According to r²SCAN, cubic Y3Mg3Co [Fd-3m, #227] has an imaginary dielectric function ε2 (interband only) at 3 eV of 8.7 and an imaginary dielectric function ε2 (interband only) at 5 eV of 4.1. According to r2SCAN+rVV10, monoclinic Y6BiSb5 [C2/m, #12] has an imaginary dielectric function ε2 (interband only) at 3 eV of 11 and an imaginary dielectric function ε2 (interband only) at 5 eV of 11. According to r²SCAN, orthorhombic Sc4Mg2Zr [Cmmm, #65] has an imaginary dielectric function ε2 (interband only) at 3 eV of 10 and an imaginary dielectric function ε2 (interband only) at 5 eV of 3.7. At the r²SCAN level, monoclinic Sc4Au2In5 [P2/m, #10] shows an imaginary dielectric function ε2 (interband only) at 3 eV of 14 and an imaginary dielectric function ε2 (interband only) at 5 eV of 6.9. At the r2SCAN+rVV10 level, monoclinic La5GeS5 [C2/m, #12] shows an imaginary dielectric function ε2 (interband only) at 3 eV of 3.3 and an imaginary dielectric function ε2 (interband only) at 5 eV of 6.3. At the r²SCAN level, rhombohedral Sr2Pd6Si [R-3m, #166] shows an imaginary dielectric function ε2 (interband only) at 3 eV of 12 and an imaginary dielectric function ε2 (interband only) at 5 eV of 5.0. According to r²SCAN, Ho5S7 [C2/m] has an imaginary dielectric function ε2 (interband only) at 0.5 eV of 1.3, an imaginary dielectric function ε2 (interband only) at 0.75 eV of 3.7, an imaginary dielectric function ε2 (interband only) at 1 eV of 4.4, an imaginary dielectric function ε2 (interband only) at 1.25 eV of 3.4, an imaginary dielectric function ε2 (interband only) at 1.5 eV of 2.8 and an imaginary dielectric function ε2 (interband only) at 2 eV of 1.2. According to r²SCAN, monoclinic Mg3IrGa3 [C2/m, #12] has an imaginary dielectric function ε2 (interband only) at 0.5 eV of 104, an imaginary dielectric function ε2 (interband only) at 0.75 eV of 57, an imaginary dielectric function ε2 (interband only) at 1 eV of 37, an imaginary dielectric function ε2 (interband only) at 1.25 eV of 27, an imaginary dielectric function ε2 (interband only) at 1.5 eV of 23 and an imaginary dielectric function ε2 (interband only) at 2 eV of 16. According to r²SCAN, orthorhombic LaSc3Ga4 [Pmma, #51] has an imaginary dielectric function ε2 (interband only) at 3 eV of 14 and an imaginary dielectric function ε2 (interband only) at 5 eV of 8.0. According to r²SCAN, Ag12InAl3 [P4/mmm] has an imaginary dielectric function ε2 (interband only) at 3 eV of 6.5 and an imaginary dielectric function ε2 (interband only) at 5 eV of 4.0. At the r²SCAN level, monoclinic Sc2Hf2Zr3 [C2/m, #12] shows an imaginary dielectric function ε2 (interband only) at 3 eV of 15 and an imaginary dielectric function ε2 (interband only) at 5 eV of 6.7. According to r²SCAN, rhombohedral Sc4RhPd2 [R-3m, #166] has an imaginary dielectric function ε2 (interband only) at 3 eV of 8.1 and an imaginary dielectric function ε2 (interband only) at 5 eV of 9.9. According to r²SCAN, tetragonal Pt2AgZn2 [P4/mbm, #127] has an imaginary dielectric function ε2 (interband only) at 3 eV of 8.8 and an imaginary dielectric function ε2 (interband only) at 5 eV of 5.1. At the r²SCAN level, monoclinic SrCu3As2 [C2/m, #12] shows an imaginary dielectric function ε2 (interband only) at 0.5 eV of 26, an imaginary dielectric function ε2 (interband only) at 0.75 eV of 18, an imaginary dielectric function ε2 (interband only) at 1 eV of 12, an imaginary dielectric function ε2 (interband only) at 1.25 eV of 11, an imaginary dielectric function ε2 (interband only) at 1.5 eV of 8.9 and an imaginary dielectric function ε2 (interband only) at 2 eV of 11. At the r²SCAN level, orthorhombic BaHf2CuAs4 [Cmcm, #63] shows an imaginary dielectric function ε2 (interband only) at 3 eV of 11 and an imaginary dielectric function ε2 (interband only) at 5 eV of 8.6. At the r²SCAN level, monoclinic Ca8RhAu2 [C2/m, #12] shows an imaginary dielectric function ε2 (interband only) at 0.5 eV of 58, an imaginary dielectric function ε2 (interband only) at 0.75 eV of 37, an imaginary dielectric function ε2 (interband only) at 1 eV of 22, an imaginary dielectric function ε2 (interband only) at 1.25 eV of 18, an imaginary dielectric function ε2 (interband only) at 1.5 eV of 14 and an imaginary dielectric function ε2 (interband only) at 2 eV of 10. At the r²SCAN level, MoNi6Zn [Pmm2] shows an imaginary dielectric function ε2 (interband only) at 0.5 eV of 117, an imaginary dielectric function ε2 (interband only) at 0.75 eV of 84, an imaginary dielectric function ε2 (interband only) at 1 eV of 62, an imaginary dielectric function ε2 (interband only) at 1.25 eV of 46, an imaginary dielectric function ε2 (interband only) at 1.5 eV of 47 and an imaginary dielectric function ε2 (interband only) at 2 eV of 35. According to r²SCAN, YbPdH3 [Pm-3m] has an imaginary dielectric function ε2 (interband only) at 3 eV of 5.3 and an imaginary dielectric function ε2 (interband only) at 5 eV of 3.8. According to r²SCAN, cubic MgAgAuAl [F-43m, #216] has an imaginary dielectric function ε2 (interband only) at 3 eV of 9.6 and an imaginary dielectric function ε2 (interband only) at 5 eV of 3.4. At the r²SCAN level, orthorhombic CaCu6Al6 [Immm, #71] shows an imaginary dielectric function ε2 (interband only) at 0.5 eV of 86, an imaginary dielectric function ε2 (interband only) at 0.75 eV of 48, an imaginary dielectric function ε2 (interband only) at 1 eV of 42, an imaginary dielectric function ε2 (interband only) at 1.25 eV of 34, an imaginary dielectric function ε2 (interband only) at 1.5 eV of 27 and an imaginary dielectric function ε2 (interband only) at 2 eV of 19. At the r²SCAN level, orthorhombic V3Cr3B4 [Amm2, #38] shows an imaginary dielectric function ε2 (interband only) at 0.5 eV of 71, an imaginary dielectric function ε2 (interband only) at 0.75 eV of 49, an imaginary dielectric function ε2 (interband only) at 1 eV of 40, an imaginary dielectric function ε2 (interband only) at 1.25 eV of 35, an imaginary dielectric function ε2 (interband only) at 1.5 eV of 32 and an imaginary dielectric function ε2 (interband only) at 2 eV of 26. According to r²SCAN, rhombohedral Ti2Pt3Cu3 [R32, #155] has an imaginary dielectric function ε2 (interband only) at 3 eV of 21 and an imaginary dielectric function ε2 (interband only) at 5 eV of 9.2. At the r²SCAN level, Mg4Ta3NbN8 [R-3m] shows an imaginary dielectric function ε2 (interband only) at 3 eV of 6.6 and an imaginary dielectric function ε2 (interband only) at 5 eV of 2.8. At the r²SCAN level, orthorhombic PrPd2Al [Pnma, #62] shows an imaginary dielectric function ε2 (interband only) at 0.5 eV of 75, an imaginary dielectric function ε2 (interband only) at 0.75 eV of 46, an imaginary dielectric function ε2 (interband only) at 1 eV of 35, an imaginary dielectric function ε2 (interband only) at 1.25 eV of 25, an imaginary dielectric function ε2 (interband only) at 1.5 eV of 26 and an imaginary dielectric function ε2 (interband only) at 2 eV of 19.